[r2SCAN] Th2Ru6BC in Fm-3m, treated as non-magnetic: bulk modulus = 226 GPa
[r2SCAN] V2Cr2AlC3 MAX phase: largest atomic moment = 1.46 μB, magnetisation = 0.00 T, size of the spin polarisation at Fermi level = 0.0 %, lead of parallel spins over the best other order = -24 meV per magnetic atom
[r2SCAN] Li2CdSiO4 in Pmn21: formation energy = -2.39 eV per atom
[r2SCAN] Sc-In-Sn compound Sc3In3Sn4 in Amm2: volume = 23.3 Å³ per atom